Computed values

We ran DFT (PBEsol) on IrIn<sub>2</sub> (P4/mmm) and found that its near-Fermi-level density of states (DOS, window half-width ≈ 0.2 eV) is 0.291 states/eV per atom, its Fermi velocity averaged over the Fermi surface is 8.135 10⁵ m/s, its arithmetic mean of the Voigt and Reuss shear moduli is 47.06 GPa, its modulus of elasticity (Hill average) is 124.0 GPa, its elastic tensor component C<sub>11</sub> is 178.6 GPa and its elastic tensor component C<sub>12</sub> is 55.84 GPa.

We ran DFT (r2SCAN) on BaAg<sub>2</sub>As<sub>2</sub> (I4/mmm) (on the lattice of BaAg2Si2) and found that its lowest Γ-point phonon frequency excluding acoustic modes (imaginary reported as negative) is -60.87 cm^-1.

When LaMo<sub>2</sub>Ge<sub>2</sub>C (P4/mmm) is calculated with HSE12s, the lowest Γ-point phonon frequency excluding acoustic modes (imaginary reported as negative) is 126.6 cm^-1.

We ran WC on Cu<sub>2</sub>Ag (Fd-3m) (on the lattice of Cu2In) and found that its near-Fermi-level density of states (DOS, window half-width ≈ 0.2 eV) is 0.337 states/eV per atom.

When Sc<sub>3</sub>Si<sub>2</sub> (P4/mbm) is calculated with DFT (r2SCAN), the a-axis lattice constant is 7.006 Å, the length of lattice vector c is 3.950 Å, the theoretical density is 3.272 g/cm^3 and the mean nearest-neighbour (NN) spacing is 2.655 Å.

We ran MACE-MPA-0+D3(BJ) (machine-learned potential) on chalcopyrite CuGaTe<sub>2</sub> (+3% uniaxial strain along [110], other dimensions held) and found that its strain-induced change in total energy is 6.817 meV/atom and its tension-positive uniaxial stress is 2.614 GPa.

We ran hybrid DFT (HSE06) on SrMgAl (P4/nmm) (remark: without LO-TO splitting) and found that its highest optical phonon frequency at Γ is 242 cm^-1.

We ran DFT (PBEsol) on BeCd<sub>3</sub>Te<sub>3</sub>S (Cm) (on the lattice of BeZn3Te3S) (remark: without LO-TO splitting) and found that its highest optical phonon frequency at Γ is 667 cm^-1.

When In<sub>2</sub>S<sub>2</sub>Se (Imm2) is calculated with hybrid DFT (HSE06) (remark: doubtful: it includes the strain energy of another functional's geometry), the heat of formation is -0.63 eV/atom.

When AlGa<sub>5</sub>Te<sub>6</sub> (Cm) is calculated with rVV10, the V/N is 31.4 Å^3/atom.

We ran DFT (r2SCAN) on Ca<sub>2</sub>SiF<sub>8</sub> (C2/m) (on the lattice of Sr2SiF8) and found that its computed lowest direct band-gap energy E<sub>dir</sub> is 7.539 eV.

When Cu2Sn2AsBiSb2 (C2) is calculated with PET-MAD-S 1.6 (machine-learned potential) (remark: without LO-TO splitting), the highest optical phonon frequency at Γ is 252 cm^-1.